Simulation summary

1. Ca2RhIr3Sn4 (C222), lead incorporated on the tin sublattice (Pb_Sn) (site 2 of 3), on 1 of 12 sublattice sites: r²SCAN ΔE_sub 0.98 eV
2. Y5Ge3 (P63/mcm), calcium incorporated on the yttrium sublattice (Ca_Y) (8-fold site), on 1 of 20 sublattice sites: PET-OMAD-S (machine-learned potential) ΔE_sub 0.40 eV
3. Nb3WSeTe7 (Cm), neutral tellurium self-interstitial (Te_i), calculated in a cell of 36 atoms: LDA density of states within about 0.4 eV of the Fermi energy 0.616 states/eV per atom
4. RuNbO4 (P-421m), (100) surface plane, film 4.8 angstroms in thickness: PBEsol surface formation energy 1.49 J/m^2
5. Pt3Au2Cu4 (C2/m), (100) surface plane, film 12.0 angstroms in thickness: PBEsol WF 4.96 eV
6. Sc2Au3In (P-3m1), (10-10) surface plane, film 8.2 angstroms in thickness: mBEEF (remark: doubtful: it includes the strain energy of another functional's geometry) surface formation energy 1.11 J/m^2
7. MgFe2O4 (P2/m), Mn substituting for Fe, 1 in 8: PBEsol ΔE_sub -0.36 eV
8. La6GeSe5 (C2/m): PBEsol volume 27.7 Å³ per atom